{"formula": "TiHfSe4", "sg": "P2/m, #10", "xc": "r²SCAN+D3(BJ)", "shortest distance from Ti to its first shell of neighbours [Å]": 2.573, "longest distance from Ti to its first shell of neighbours [Å]": 2.574}
{"formula": "HfTiRuPtSb2", "sg": "Cc", "xc": "r2SCAN meta-GGA", "shortest distance from Ti to its first shell of neighbours [Å]": 2.639, "longest distance from Ti to its first shell of neighbours [Å]": 3.218}
{"formula": "rhombohedral TiBaO3", "case": "at 15 GPa", "xc": "r2SCAN meta-GGA", "remark": "doubtful: two programs disagree under PBEsol", "shortest distance from Ti to its first shell of neighbours [Å]": 1.948}
{"formula": "SnTiS3Se", "sg": "Pm, #6", "xc": "rVV10", "shortest distance from Ti to its first shell of neighbours [Å]": 2.453, "longest distance from Ti to its first shell of neighbours [Å]": 2.691}
{"formula": "TiO2(B)", "sg": "C2/m", "xc": "r2SCAN meta-GGA", "shortest distance from Ti to its first shell of neighbours [Å]": 1.764, "longest distance from Ti to its first shell of neighbours [Å]": 2.132}